B on Si's site with added H near the interface of SiO2 on Si(001) (model 2) (8.0 Å into the Si from interface 1) was studied in HSE06 (remark: one site in one model; one charge is only metastable; this method missed its lab check), where its E(0/-1) − E_V, with E_V of Si equals 1.35 eV.

α-phase Ga₂O₃ (space group R-3c) with 4.17% of the O atoms replaced by F (2.6×10²¹ cm⁻³) (neutral dopants in a periodic supercell, undoped r2SCAN lattice parameters, without SOC) was studied in r²SCAN (remark: not checked against measurements), where its penetration of the Fermi level into the rigid conduction band of the undoped host filled with as many electrons equals 1.804 eV and its rigid-band DOS at E_F of the host at the same n-type carrier concentration equals 3e+21 per eV per cm³.

Within LDA, wurtzite AlN co-doped with Ca (16.7% of cation sites) and Ti (16.7% of cation sites) ((0001) epitaxial film, biaxial strain of -3%, alloy modelled by one Al₃₂Ca₈Ti₈N₄₈ SQS, spatially uniform P reversal passing through hexagonal BN-like layers) (remark: the same calculation in r2SCAN+rVV10 missed its lab check; real films switch at far lower fields) is found to have an ideal coercive field from the steepest point of the switching energy profile, forward of 57.2 MV/cm and an intrinsic coercive field from max. dE/dP along the path, backward switching of 55.3 MV/cm.

An O atom (bonded to 1 Ga and 3 Zn; 2.54 Å from the defect) at an O vacancy (charge +2; the missing O was bonded to 1 Ga and 2 Zn; nearest metals Ga at 1.8 Å, Zn at 2.1 Å, Zn at 2.5 Å, Zn at 3.2 Å and Zn at 3.6 Å) in amorphous Ga-Zn oxide (Ga:Zn = 1:5) was studied in r²SCAN (remark: such values missed their lab check; a learned potential made the glass), where its ¹⁷O quadrupole coupling constant (C_Q) equals 2.91 MHz and its η_Q equals 0.76.

PtSSe (Se/Pt/S, bottom to top) atop monolayer ZrS₂, AbC BaC stacking (stacking listed bottom to top, anions in uppercase, layers strained to a common in-plane lattice constant) was studied in optB86b-vdW (remark: not checked against measurements), where its electrostatic potential jump from the vacuum below to the vacuum above equals -778.0 mV, its wavenumber of the rigid-layer shear mode equals 12.8 cm^-1 and its interlayer breathing frequency ω_LB in the rigid-layer model equals 31.4 cm^-1.

Within r²SCAN, Zn-doped wurtzite BeO with Zn on 25% of cation sites (0 GPa, Be₃₆Zn₁₂O₄₈ quasirandom supercell, single configuration) (remark: not checked against measurements) is found to have an a-axis lattice parameter of 2.830 Å and a cell length c of 4.581 Å.

a T-phase (P4mm) KNbO₃ (001) layer between two grounded Ir (001) contacts (film 16 cation planes thick, bottom/top terminal layers NbO₂/KO, fcc Ir electrodes adopting the film's in-plane lattice parameter, abrupt, single-domain, polarization directed toward the upper interface, layer count begins at the interface the polarization points away from) was studied in r2SCAN+rVV10 (remark: not checked against measurements), where its average Bader charge of the cations in cation plane 13 equals 2.85 e, its average Bader charge of the cations in cation plane 14 equals 0.83 e, its average Bader charge of the cations in cation plane 15 equals 2.80 e and its average Bader charge of the cations in cation plane 16 equals 0.78 e.

An O atom (neighbours Ga at 1.82 Å (which has 4 O), Ga at 1.93 Å (5 O), In at 2.19 Å (5 O), Zn at 2.31 Å (5 O); 2.58 Å from the defect) at an O vacancy (charge +2; the missing O was bonded to 2 In, 1 Ga and 1 Zn; nearest metals In at 2.3 Å, Zn at 2.3 Å, In at 2.9 Å, Ga at 2.9 Å and Ga at 3.4 Å) in a-In–Ga–Zn–O with cation ratio In:Ga:Zn = 2:3:1 (convolved with a 1 eV broadening function, energies calibrated on the observed peak of ZnO) was studied in r2SCAN with a full core hole (remark: such values missed their lab check; a learned potential made the glass), where its rising-edge energy at 0.25 Mb in the O K-edge absorption spectrum equals 532.35 eV, its O K-edge XAS centroid (528–548 eV) equals 539.00 eV, its O K-edge XAS peak position (1st of 2 peaks) equals 534.9 eV and its O K-edge NEXAFS peak energy (2nd peak out of 2) equals 538.5 eV.